Calculated properties

formula & space group & theory & elastic tensor component C$_{11}$ [GPa] & elastic tensor component C$_{12}$ [GPa] & elastic tensor component C$_{13}$ [GPa] & elastic tensor component C$_{22}$ [GPa] & elastic tensor component C$_{23}$ [GPa] & elastic tensor component C$_{33}$ [GPa] \\
\hline
Na4BaSi2Se6 & C2 & r2SCAN+rVV10 & 49.8 & 16.1 & 17.5 & 50.0 & 15.0 & 51.7 \\